formula, symmetry, method, second-order elastic constant C33 [GPa], second-order elastic constant C44 [GPa], second-order elastic constant C66 [GPa]
rock-salt YbS, Fm-3m, HSE06+D3, 173, 37.0, 37.0